crystal & space group & case & method & remark & result & measured \\
\hline
monoclinic TaNb$_2$CN$_2$ & Pm & - & PET-OMAD-S (machine-learned potential) & - & formation enthalpy -1.0 eV/atom & - \\
trigonal In$_5$AlAs$_6$ & P3m1 & - & r²SCAN0 & - & calculated largest E$_g$ near the Fermi energy 1.837 eV; calculated ε(lowest unoccupied) − ε(highest occupied) 1.837 eV & - \\
NaLaZrTiO6 & P2/m & - & PW91 & doubtful: it includes the strain energy of another functional's geometry & formation enthalpy -3.2 eV/atom & - \\
rhombohedral Mg$_2$Cu$_3$Zn & R$\bar{3}$m & In-on-Zn substitution, on 1 of 4 sublattice sites & PW91 & doubtful: it includes the strain energy of another functional's geometry & substitutional energy 0.4 eV & - \\
rhombohedral Si$_2$CGe(11$\bar{2}$0) & R3m & 6.9 Å thick layer & DFT-PBE & - & E$_{surf}$ 0.5 J/m^2 & - \\
Sc2ZnS4 & Fd-3m & - & DFT-PBE & - & calculated largest E$_g$ near the Fermi energy 0.566 eV; calculated ε(lowest unoccupied) − ε(highest occupied) 0.566 eV & optical gap 2.1 eV (spinel, optical absorption) \\
hexagonal Pd$_2$BiSb(11$\bar{2}$0) & P$\bar{6}$m2 & 6.3 Å thick layer & DFT-PBE & - & electron work function 4.4 eV & - \\
rhombohedral InSe & R3m & freestanding sheet, 3 monolayers & HSE06@PBE & - & calculated direct band gap 1.433 eV & bulk InSe (rhombohedral, R3m): smallest direct gap 1.35 eV \\
B3 AlP(110) & - & 3.9 Å thick layer & r²SCAN+rVV10 & - & E$_{surf}$ 0.9 J/m^2 & - \\
monoclinic RuNiSi$_2$(001) & P2$_1$ & 4.6 Å thick layer & DFT (LDA) & doubtful: it includes the strain energy of another functional's geometry & E$_{surf}$ 2.2 J/m^2 & - \\
tetragonal Zn$_3$CdSe$_4$ & I$\bar{4}$2m & - & r²SCAN+D4 & - & bulk modulus 25 GPa & - \\
trigonal Ge3SSeTe & P3m1, trigonal & (11-20) slab, 9.9 Å thick film & WC & doubtful: it includes the strain energy of another functional's geometry & E$_{surf}$ 0.5 J/m^2 & - \\
monoclinic Ga$_4$Al$_2$SbP$_2$N$_3$ & Pm & - & DFT-PBEsol & - & formation enthalpy -0.3 eV/atom & - \\
Ga4TaNb3O16 & I-42m & - & MACE-MPA-0 (machine-learned potential) & - & G$_{VRH}$ 49.84 GPa; VRH Young's modulus 136.0 GPa; maximum zone-centre vibrational frequency of the computational cell 879.1 cm-1; mixing energy relative to GaNbO$_4$ and GaTaO$_4$ in the I$\bar{4}$m2 structure 0.193 meV per atom & - \\
rhombohedral K$_2$Bi$_3$Pb & R$\bar{3}$m & - & PET-OMat-S (machine-learned potential) & - & Debye temperature from elastic wave velocities 103.2 K & - \\
trigonal HfTiS$_4$ & P$\bar{3}$m1 & Nb-on-Ti substitution, on 1 of 4 sublattice sites & r²SCAN+D3(BJ) & - & substitutional energy 1.1 eV & - \\
monoclinic Sb$_2$SeTe$_2$(010) & C2/m & 6.3 Å thick layer & DFT-PBE & - & ionization potential (IP) 4.4 eV & - \\
Ti2TaNbO8 & Immm & - & MACE-MPA-0 (machine-learned potential) & - & mean atomic volume 11 Å^3/atom & - \\
Si5Ge7N16 & P1 & - & SevenNet-0 (machine-learned potential) & - & G$_{VRH}$ 94.68 GPa; VRH Young's modulus 240.8 GPa; ν$_{VRH}$ 0.272 & - \\
monoclinic In$_4$PAs$_2$Sb & Pm & neutral Sb-on-In antisite defect (next to 1 As, 1 P and 2 Sb), 32-atom supercell, referenced to the pure elements & PBE+D3 & doubtful: it includes the strain energy of another functional's geometry & defect formation energy 1.4 eV & - \\
trigonal Ti$_2$C(11$\bar{2}$0) & R$\bar{3}$m & 7.6 Å thick layer & PBE+rVV10L & - & density of states within about 0.2 eV of the Fermi energy 1.037 states/eV per atom & - \\
Li2TaNbO6 & R-3 & (11-20) surface, 7.7 Å film & DFT-PBE & - & E$_{vac}$ − E$_{CBM}$ 4.2 eV & - \\
monoclinic FeNiB$_2$(010) & P2$_1$/m & 7.5 Å thick layer & rev-vdW-DF2 & doubtful & ionization potential (IP) 5.6 eV & - \\
monoclinic IrRh$_2$Al$_3$ & C2/m & Ge-on-Al substitution (next to 2 Ir and 6 Rh), on 1 of 12 sublattice sites & TPSS & - & density of states within about 0.4 eV of the Fermi energy 0.351 states/eV per atom & - \\